First-principles data

| compound | space group | system | theory | remark | result |
|---|---|---|---|---|---|
| CdMg3Se2S2 | Pm | m/n superlattice, m = 2, n = 2 | TPSS | - | volume 25.5 Å³ per atom |
| SrMg2Bi2 | P-3m1 | - | DFT-PBE | - | volume 32.7 Å³ per atom |
| Cd4TeSSe2 | P3m1 | m/n superlattice, m = 1, n = 1 | DFT (r2SCAN) | - | theoretical band gap 0.46 eV |
| InTe | - | 2D form, bilayer, parallel stacking, Te above a hollow site | DFT (r2SCAN) | doubtful: it includes the strain energy of another functional's geometry | binding energy of the two layers 0.016 J/m² |
| HgAlGaS4 | I-4 | m/n superlattice, m = 1, n = 1 | DFT-PBE | - | hole mass (harmonic mean over directions) 0.433 m_e |
| InGaAl2O6 | Pm | 2 + 2 superlattice | revPBE | - | electron effective mass 0.28 electron masses |
| In6As4SbP | P3m1 | m/n superlattice, m = 2, n = 2 | DFT-PBEsol | - | formation energy -0.15 eV per atom |
| InGaPSb | P3m1 | - | DFT-PBEsol | - | lattice constant a 4.198 Å; lattice constant c 7.068 Å; density 5.191 g/cm³; mean distance to the nearest neighbour 2.550 Å; mean distance from Sb to its 4 nearest neighbours 2.708 Å |
| Al6SnAu | P4/nmm | 2 + 2 superlattice | DFT (r2SCAN) | - | theoretical band gap 0.00 eV |
| Rh2SiGe | Pmc2_1 | m/n superlattice, m = 1, n = 1 | DFT-PBEsol | - | density of states within about 0.4 eV of the Fermi level 0.376 states/eV per atom |
| LaCeCl6 | P-6 | - | MACE-MPA-0 (machine-learned potential) | - | bulk modulus 36 GPa |
| Nb2W4IrPt | Pm | - | DFT (LDA) | - | theoretical band gap 0.00 eV |